DFT results

intermetallic LaYCuZn (F4̄3m, #216) was studied in r²SCAN, where its average Bader charge of La equals 1.17 e, its average Bader charge of Y equals 1.48 e, its average Bader charge of Cu equals -1.34 e and its average Bader charge of Zn equals -1.31 e. intermetallic YRh₂Zn₃ (Cmcm, #63) was studied in r²SCAN, where its average Bader charge of Y equals 1.71 e, its average Bader charge of Rh equals -0.98 e and its average Bader charge of Zn equals 0.08 e. Pd6Ag5Bi (Immm) was studied in r²SCAN, where its average Bader charge of Pd equals -0.19 e, its average Bader charge of Ag equals 0.10 e and its average Bader charge of Bi equals 0.65 e. PtCrTe₄ (platinum chromium telluride) (P2/m, #10) was studied in r2SCAN+rVV10, where its average Bader charge of Pt equals -0.43 e, its average Bader charge of Cr equals 0.94 e and its average Bader charge of Te equals -0.13 e. LaYPd4 (F-43m) was studied in r²SCAN, where its average Bader charge of La equals 1.36 e, its average Bader charge of Y equals 1.65 e and its average Bader charge of Pd equals -0.75 e. Within r²SCAN, RbLaTiO4 (P4/nmm) is found to have an average Bader charge of Rb of 0.84 e, an average Bader charge of La of 2.12 e, an average Bader charge of Ti of 2.27 e and an average Bader charge of O of -1.31 e. Within r²SCAN, intermetallic Ni₆GaAl₅ (Cmmm, #65) is found to have an average Bader charge of Ni of -1.59 e, an average Bader charge of Ga of 0.18 e and an average Bader charge of Al of 1.88 e. Zr5Ir6In (Immm) was studied in r²SCAN, where its average Bader charge of Zr equals 1.72 e, its average Bader charge of Ir equals -1.53 e and its average Bader charge of In equals 0.58 e. Within r²SCAN, K3HoV2O8 (P-3m1) is found to have an average Bader charge of K of 0.87 e, an average Bader charge of Ho of 2.24 e, an average Bader charge of V of 2.24 e and an average Bader charge of O of -1.17 e. La5Cu2 (C2/c) was studied in r²SCAN, where its average Bader charge of La equals 0.67 e and its average Bader charge of Cu equals -1.69 e. Within r²SCAN, Ti₂Co₄GaGe (titanium cobalt gallium germanide) (R3̄m, #166) is found to have an average Bader charge of Ti of 1.37 e, an average Bader charge of Co of -0.58 e, an average Bader charge of Ga of -0.05 e and an average Bader charge of Ge of -0.37 e. Within r2SCAN+rVV10, AgSbSe2 (C2/c) is found to have an average Bader charge of Ag of 0.36 e, an average Bader charge of Sb of 0.96 e and an average Bader charge of Se of -0.66 e. Within r²SCAN, SrMg6Cu6 (Immm) is found to have an average Bader charge of Sr of 1.20 e, an average Bader charge of Mg of 1.34 e and an average Bader charge of Cu of -1.54 e. intermetallic Ti₃MnAl₂ (Cmmm, #65) was studied in r²SCAN, where its average Bader charge of Ti equals 0.97 e, its average Bader charge of Mn equals -1.32 e and its average Bader charge of Al equals -0.79 e. Zn₃Fe₉(PO₄)₈ (P1̄, #2) was studied in r2SCAN+U, where its average Bader charge of Zn equals 1.42 e, its average Bader charge of Fe equals 1.54 e, its average Bader charge of P equals 3.86 e and its average Bader charge of O equals -1.53 e. Cs₂CaPaSe₄ (cesium calcium protactinium selenide) (P2/m, #10) was studied in r2SCAN+rVV10, where its average Bader charge of Cs equals 0.77 e, its average Bader charge of Ca equals 1.51 e, its average Bader charge of Pa equals 2.12 e and its average Bader charge of Se equals -1.29 e.